We ran DFT-r2SCAN on BiCdS<sub>4</sub>Si [P4/nnc] and found that its electronic dielectric constant is 5.95, its lowest optical phonon frequency ω<sub>opt</sub>(Γ) is 21 cm-1, its ω<sub>max</sub>(Γ) with LO–TO splitting is 534 cm-1, its ω<sub>min</sub> of the polar optical modes is 47 cm-1 and its zero-frequency birefringence is 1.52.

When CaPb<sub>3</sub>Te<sub>4</sub> [Pm-3m] is calculated with DFT-r2SCAN, the electronic dielectric constant is 17.98.